Simulation summary

[r²SCAN50] Cd6TeS4Se (Cm) (remark: doubtful: it includes the strain energy of another functional's geometry): energy of mixing ΔE_mix (reference states: Cd6S5Se and Cd6Te5Se, both in space group P31m) = 10.02 meV atom⁻¹
[optB88-vdW] Cd6Te3S2Se (Cm) (remark: doubtful: it includes the strain energy of another functional's geometry): energy of mixing ΔE_mix (reference states: Cd6S5Se and Cd6Te5Se, both in space group P31m) = 16.09 meV atom⁻¹